PBE0-D3(BJ)/SMD//B3LYP-D4 run on acid hydrolysis of the Si–O bond in Si(OH)₃-OSn(OH)₃ (tin silicate cluster model) with H₃O⁺ in aqueous solution, 3 additional explicit water molecules, 1 M etchant, associative mechanism (remark: this method missed its lab check; the change with temperature is unreliable; the metal has fewer neighbors than in many solids, so may react far more easily than its film; the metal may hold too few waters; forms with a further bridge, which can be much lower, were left out) finished: log10 of the Eyring rate per bond in s⁻¹ (80 °C, 1 mol/L of etchant) = 3.3, log10 of the Eyring rate per bond in s⁻¹ (160 °C, 1 mol/L of etchant) = 4.9
ωB97M-V/C-PCM//B3LYP-D4 run on the aqueous cleavage of the Si-O bond of Si(CH(CH3)2)(OH)2-OSiH3 (a cluster model of a low-k film or a silane's monolayer) by HF, 3 further explicit waters, etchant at 1 mol/L, associative path (remark: this method missed its lab check; the change with temperature is unreliable) finished: log10 of the Eyring rate per bond in s⁻¹ (80 °C, 1 mol/L of etchant) = 0.4
PBE0-D3(BJ)/SMD//B3LYP-D4 run on the aqueous cleavage of the Si-N bond of Si(NHSiH3)2(NH2)-NH2 (a cluster model of silicon nitride) by H3PO4, 3 further explicit waters, etchant at 1 mol/L, associative path (remark: this method missed its lab check; the change with temperature is unreliable; ωB97M-V's Si-N barriers are far below those from measured etch rates) finished: log10 of the Eyring rate per bond in s⁻¹ (80 °C, 1 mol/L of etchant) = 8.7, log10 of the Eyring rate per bond in s⁻¹ (160 °C, 1 mol/L of etchant) = 7.8
PBE0-D3(BJ)/SMD//B3LYP-D4 run on the aqueous cleavage of the Sn-O bond of Sn(OH)3-OSi(OH)3 (a cluster model of a silicate of Sn) by HF with H3O⁺, 3 further explicit waters, etchant at 1 mol/L, its parts already together, a path on which the metal first binds the new group (remark: this method missed its lab check; the change with temperature is unreliable; the metal has fewer neighbors than in many solids, so may react far more easily than its film; the metal may hold too few waters; ωB97M-V's barriers on metals are below measured ones; forms with a further bridge, which can be much lower, were left out) finished: log10 of the Eyring rate per bond in s⁻¹ (80 °C, 1 mol/L of preassociated etchant) = 3.6
r2SCAN-D4/SMD//B3LYP-D4 run on reaction in which aqueous H₂O₂ oxidizes the germanium–germanium bond of the GeH(SiH₃)₂-GeH₃ cluster model for SiGe, microsolvated by 3 additional waters, 1 mol/L etchant, concerted oxidation (remark: this method missed its lab check; the change with temperature is unreliable; B3LYP-D4 and ωB97M-V disagree, so the saddle may be misplaced; ωB97M-V's barriers for Ge and SiGe are far above those from measured etch rates) finished: log10 of the Eyring rate per bond in s⁻¹ (80 °C, 1 mol/L of etchant) = -5.7
PBE0-D3(BJ)/SMD//B3LYP-D4 run on aqueous cleavage of the Si-N bond of SiF-NH at a corner of the cage Si4(NH)6, whose other corners bear H (a cluster model of silicon nitride) by water, in neat water with 3 additional explicit waters, associative route (remark: this method missed its lab check; the change with temperature is unreliable; ωB97M-V's Si-N barriers are far below those from measured etch rates) finished: log10 of the Eyring rate per bond in s⁻¹ (80 °C, in pure water) = 1.3, log10 of the Eyring rate per bond in s⁻¹ (160 °C, in pure water) = 1.7
PBE0-D3(BJ)/SMD//B3LYP-D4 run on Si-Ge bond-breaking step in wet etching of SiGe (modeled by the SiH₃-GeH₃ cluster) by liquid water, 3 additional explicit water molecules, pure water, direct pathway without an adduct (remark: this method missed its lab check; the change with temperature is unreliable; ωB97M-V's barriers for Ge and SiGe are far above those from measured etch rates) finished: log10 of the Eyring rate per bond in s⁻¹ (80 °C, in pure water) = -3.2, log10 of the Eyring rate per bond in s⁻¹ (160 °C, in pure water) = -1.6
r2SCAN-D4/SMD//B3LYP-D4 run on oxidation of the Ge–Si bond in the SiGe cluster model Ge(OH)₂F-SiH₃ by HO₂⁻ in water, with 3 extra water molecules treated explicitly, 1 mol L⁻¹ etchant, oxidation via a multistep mechanism (remark: this method missed its lab check; the change with temperature is unreliable; ωB97M-V's barriers for Ge and SiGe are far above those from measured etch rates) finished: log10 of the Eyring rate per bond in s⁻¹ (80 °C, 1 mol/L of etchant) = 6.4
ωB97M-V/C-PCM//B3LYP-D4 run on aqueous reaction between HF and SiH₃-H that breaks the Si–H bond, 3 additional explicit water molecules, 1 M etchant, associative mechanism (remark: this method missed its lab check; the change with temperature is unreliable) finished: log10 of the Eyring rate per bond in s⁻¹ (80 °C, 1 mol/L of etchant) = -2.3
r2SCAN-D4/SMD//B3LYP-D4 run on the aqueous cleavage of the V-O bond of VO(OH)2-OVO(OH)2 (a cluster model of V2O5) by F⁻, 3 further explicit waters, etchant at 1 mol/L, a path on which the metal first binds the new group (remark: this method missed its lab check; the change with temperature is unreliable; the metal has fewer neighbors than in many solids, so may react far more easily than its film; the metal may hold too few waters; ωB97M-V's barriers on metals are below measured ones; forms with a further bridge, which can be much lower, were left out) finished: log10 of the Eyring rate per bond in s⁻¹ (80 °C, 1 mol/L of etchant) = 6.0
PBE0-D3(BJ)/SMD//B3LYP-D4 run on aqueous scission of the hafnium–oxygen bond in Hf(OH)₃-OHf(OH)₃ (a molecular model for HfO₂) by HF in the presence of H₃O⁺, via initial addition of the incoming ligand to the metal, 1 M etchant as a preformed complex, 3 added explicit waters (remark: this method missed its lab check; the change with temperature is unreliable; the metal has fewer neighbors than in many solids, so may react far more easily than its film; the metal may hold too few waters; ωB97M-V's barriers on metals are below measured ones; forms with a further bridge, which can be much lower, were left out) finished: log10 of the Eyring rate per bond in s⁻¹ (80 °C, 1 mol/L of preassociated etchant) = 3.8
PBE0-D3(BJ)/SMD//B3LYP-D4 run on aqueous Si–N cleavage in a silicon nitride cluster model (ring Si(NH₂)₂NH(SiH₂NH)₂, site Si(NH₂)₂-NH, etching species OH⁻), 3 additional explicit water molecules, 1 M etchant, associative mechanism (remark: this method missed its lab check; the change with temperature is unreliable; ωB97M-V's Si-N barriers are far below those from measured etch rates) finished: log10 of the Eyring rate per bond in s⁻¹ (80 °C, 1 mol/L of etchant) = 1.6
DLPNO-CCSD(T)/CBS//B3LYP-D4 plus ωB97M-V/SMD solvation run on the aqueous cleavage of the Si-N bond of SiF3-NHSiH3 (a cluster model of silicon nitride) by water (helped by HF), 3 further explicit waters, etchant at 1 mol/L, associative path (remark: this method missed its lab check; the change with temperature is unreliable; another path, with a much lower barrier, may be taken instead; rough, as its top isn't a saddle; ωB97M-V's Si-N barriers are far below those from measured etch rates) finished: log10 of the Eyring rate per bond in s⁻¹ (80 °C, 1 mol/L of etchant) = 5.4
LC-ωPBE-D3(BJ)/SMD//B3LYP-D4 run on the aqueous cleavage of the Ge-H bond of Ge(GeH3)(OH)2-H (a cluster model of germanium) by HF, 3 further explicit waters, etchant at 1 mol/L, associative path (remark: this method missed its lab check; the change with temperature is unreliable; ωB97M-V's barriers for Ge and SiGe are far above those from measured etch rates) finished: log10 of the Eyring rate per bond in s⁻¹ (80 °C, 1 mol/L of etchant) = -7.1
ωB97M-V/C-PCM//B3LYP-D4 run on aqueous germanium–hydrogen bond oxidation in the Ge(SiH₃)₃–H cluster model of SiGe with HO₂⁻ as the oxidizing agent, microsolvated by 3 additional waters, 1 mol/L etchant, concerted oxidation (remark: this method missed its lab check; the change with temperature is unreliable; probably too high, as this functional overestimates saddles with a long O-O bond; ωB97M-V's barriers for Ge and SiGe are far above those from measured etch rates) finished: log10 of the Eyring rate per bond in s⁻¹ (80 °C, 1 mol/L of etchant) = -8.0
r2SCAN-D4/SMD//B3LYP-D4 run on aqueous cleavage of the Ga-N bond of Ga(OH)2(H2O)-NHGa(OH)2(H2O) (a cluster model of GaN) by oxalic acid, 1 M etchant, 3 more waters treated explicitly, bond from the metal to the incoming group forms first (remark: this method missed its lab check; the change with temperature is unreliable; rough, as its top isn't a saddle; the metal has fewer neighbors than in many solids, so may react far more easily than its film; the metal may hold too few waters; ωB97M-V's barriers on metals are below measured ones; forms with a further bridge, which can be much lower, were left out) finished: log10 of the Eyring rate per bond in s⁻¹ (80 °C, 1 mol/L of etchant) = 3.6
PBE0-D3(BJ)/SMD//B3LYP-D4 run on Si-O bond breaking (Sn silicate cluster: Si(OH)₃-OSn(OH)₃, etching species: HF₂⁻, solvent: water), 3 additional explicit water molecules, 1 M etchant, associative mechanism (remark: this method missed its lab check; the change with temperature is unreliable; the metal has fewer neighbors than in many solids, so may react far more easily than its film; the metal may hold too few waters; forms with a further bridge, which can be much lower, were left out) finished: log10 of the Eyring rate per bond in s⁻¹ (80 °C, 1 mol/L of etchant) = 5.4
LC-ωPBE-D3(BJ)/SMD//B3LYP-D4 run on the aqueous oxidation of the Si-Ge bond of SiH2(GeH3)-GeH3 (a cluster model of SiGe) by HO2⁻, 3 further explicit waters, etchant at 1 mol/L, multistep oxidation (remark: this method missed its lab check; the change with temperature is unreliable; ωB97M-V's barriers for Ge and SiGe are far above those from measured etch rates) finished: log10 of the Eyring rate per bond in s⁻¹ (80 °C, 1 mol/L of etchant) = -1.1
DLPNO-CCSD(T)/CBS//B3LYP-D4 plus ωB97M-V/SMD solvation run on silicon nitride wet-etch step in which water, aided by H₃PO₄, cleaves the Si-N bond of the model cluster SiF₃-NHSiH₃ in aqueous solution, 3 additional explicit water molecules, 1 M etchant, associative mechanism (remark: this method missed its lab check; the change with temperature is unreliable; ωB97M-V's Si-N barriers are far below those from measured etch rates) finished: log10 of the Eyring rate per bond in s⁻¹ (80 °C, 1 mol/L of etchant) = 2.7, log10 of the Eyring rate per bond in s⁻¹ (160 °C, 1 mol/L of etchant) = 2.5
LC-ωPBE-D3(BJ)/SMD//B3LYP-D4 run on cleavage of the Si–O bond in the Hf silicate model cluster Si(OH)₃-OHf(OH)₃ by aqueous HF in the presence of H₃O⁺, 3 additional explicit water molecules, 1 M preassociated etchant, associative pathway (remark: this method missed its lab check; the change with temperature is unreliable; the metal has fewer neighbors than in many solids, so may react far more easily than its film; the metal may hold too few waters; forms with a further bridge, which can be much lower, were left out) finished: log10 of the Eyring rate per bond in s⁻¹ (80 °C, 1 mol/L of preassociated etchant) = 3.6
LC-ωPBE-D3(BJ)/SMD//B3LYP-D4 run on aqueous-phase scission of the silicon–germanium bond in Si(GeH₃)F₂-GeH₃ (a molecular model for SiGe) by HF, 3 additional explicit water molecules, 1 M etchant, associative mechanism (remark: this method missed its lab check; the change with temperature is unreliable; ωB97M-V's barriers for Ge and SiGe are far above those from measured etch rates) finished: log10 of the Eyring rate per bond in s⁻¹ (80 °C, 1 mol/L of etchant) = -0.5
PBE0-D3(BJ)/SMD//B3LYP-D4 run on Si–H bond cleavage by water, assisted by aqueous H₃PO₄, in SiH(SiH₃)₂-H (a cluster model of Si), 1 M etchant, +3 explicit H2O, direct reaction, no adduct formed (remark: this method missed its lab check; the change with temperature is unreliable) finished: log10 of the Eyring rate per bond in s⁻¹ (80 °C, 1 mol/L of etchant) = -6.8, log10 of the Eyring rate per bond in s⁻¹ (160 °C, 1 mol/L of etchant) = -4.9
PBE0-D3(BJ)/SMD//B3LYP-D4 run on the aqueous cleavage of the Si-Sn bond of SiF3-SnH3 (a cluster model of SiGeSn) by HF2⁻, 3 further explicit waters, etchant at 1 mol/L, associative path (remark: this method missed its lab check; the change with temperature is unreliable; rough, as its top isn't a saddle) finished: log10 of the Eyring rate per bond in s⁻¹ (80 °C, 1 mol/L of etchant) = 7.4
r2SCAN-D4/SMD//B3LYP-D4 run on aqueous cleavage of the Si-N bond of Si(OH)3-NHSiH3 (a cluster model of silicon nitride) by water (helped by acetic acid), 3 additional explicit water molecules, 1 M etchant, associative mechanism (remark: this method missed its lab check; the change with temperature is unreliable; ωB97M-V's Si-N barriers are far below those from measured etch rates) finished: log10 of the Eyring rate per bond in s⁻¹ (80 °C, 1 mol/L of etchant) = 5.2
ωB97M-V/C-PCM//B3LYP-D4 run on the aqueous cleavage of the Ge-Sn bond of GeF3-SnH3 (a cluster model of GeSn) by HF2⁻, 3 further explicit waters, etchant at 1 mol/L, associative path (remark: this method missed its lab check; the change with temperature is unreliable; B3LYP-D4 and ωB97M-V disagree, so the saddle may be misplaced) finished: log10 of the Eyring rate per bond in s⁻¹ (80 °C, 1 mol/L of etchant) = -3.7
ωB97M-V/C-PCM//B3LYP-D4 run on cleavage of the Si–O bond by aqueous F⁻ in the Si(OSiH₃)₂(OCH₃)-OSiH₃ cluster model of SiO₂, 3 additional explicit water molecules, 1 M etchant, associative mechanism (remark: this method missed its lab check; the change with temperature is unreliable) finished: log10 of the Eyring rate per bond in s⁻¹ (80 °C, 1 mol/L of etchant) = -1.0
r2SCAN-D4/SMD//B3LYP-D4 run on wet-etch step in which aqueous H₂O₂ breaks the Si-O bond of the SiO₂ cluster model Si(OSiH₃)(OH)₂-OSiH₃ while keeping its own O-O bond, 3 additional explicit water molecules, 1 M etchant, associative mechanism (remark: this method missed its lab check; the change with temperature is unreliable) finished: log10 of the Eyring rate per bond in s⁻¹ (80 °C, 1 mol/L of etchant) = -0.3
ωB97M-V/C-PCM//B3LYP-D4 run on aqueous scission of the silicon–oxygen bond in SiF₃-OSi(OH)₂F (a molecular model for SiO₂) by HF in the presence of H₃O⁺, 3 additional explicit water molecules, 1 M preassociated etchant, associative pathway (remark: this method missed its lab check; the change with temperature is unreliable) finished: log10 of the Eyring rate per bond in s⁻¹ (80 °C, 1 mol/L of preassociated etchant) = 1.7
r2SCAN-D4/SMD//B3LYP-D4 run on rupture of the Ge–H bond in GeH(GeH₃)₂-H (a cluster representing germanium) on reaction with HF₂⁻ in aqueous medium, 1 M etchant, +3 explicit H2O, direct reaction, no adduct formed (remark: this method missed its lab check; the change with temperature is unreliable; ωB97M-V's barriers for Ge and SiGe are far above those from measured etch rates) finished: log10 of the Eyring rate per bond in s⁻¹ (80 °C, 1 mol/L of etchant) = -6.5
ωB97M-V/C-PCM//B3LYP-D4 run on Si–O bond scission in Si(OH)₂F-OSiH₃, a molecular model of SiO₂, via acidic hydrolysis with H₃O⁺ in water, 2 additional explicit water molecules, 1 M etchant, associative mechanism (remark: this method missed its lab check; the change with temperature is unreliable; probably too high, as the hydronium must stay beside the bond) finished: log10 of the Eyring rate per bond in s⁻¹ (80 °C, 1 mol/L of etchant) = -1.0, log10 of the Eyring rate per bond in s⁻¹ (160 °C, 1 mol/L of etchant) = -0.2
r2SCAN-D4/SMD//B3LYP-D4 run on Ge–Ge bond oxidation in Ge(GeH₃)₂F-GeH₃ (a germanium cluster model) by H₂O₂ in aqueous solution, with 3 extra water molecules treated explicitly, 1 mol L⁻¹ etchant, oxidation via a multistep mechanism (remark: this method missed its lab check; the change with temperature is unreliable; ωB97M-V's barriers for Ge and SiGe are far above those from measured etch rates) finished: log10 of the Eyring rate per bond in s⁻¹ (80 °C, 1 mol/L of etchant) = -1.7
PBE0-D3(BJ)/SMD//B3LYP-D4 run on Si–Si scission by aqueous HF/H₃O⁺ in Si(SiH₃)F₂-SiH₃ (Si cluster model), 3 additional explicit water molecules, 1 M preassociated etchant, associative pathway (remark: this method missed its lab check; the change with temperature is unreliable) finished: log10 of the Eyring rate per bond in s⁻¹ (80 °C, 1 mol/L of preassociated etchant) = -5.5